DFT-PBE gives Ga2O5Si (Pnma) a formation energy of -2.16 eV per atom.
revPBE+D3(BJ) predicts that MgZnO2 (Pmm2) (Pmm2 order) (remark: doubtful: it includes the strain energy of another functional's geometry) has a formation energy of -1.98 eV per atom.
DFT-r2SCAN gives SnGe2Sb2Te6 (R3m) (remark: doubtful: it includes the strain energy of another functional's geometry) a formation energy of -0.09 eV per atom.
PET-OMAD-S (machine-learned potential) gives LiCd2Al2 (P4/nmm) a formation energy of 0.07 eV per atom.